{"compound": "CdI2-type PtSe₂", "system": "freestanding sheet, 1 layer", "method": "GGA-PBE", "electron affinity χ [eV]": 4.22}
{"compound": "InGaAl₃As₅", "space_group": "R3m", "system": "Zn_Al center (site 3 of 3), 1 in 12", "method": "r2SCAN+SOC", "remark": "doubtful: it includes the strain energy of another functional's geometry", "substitution energy E_sub [eV]": 1.22}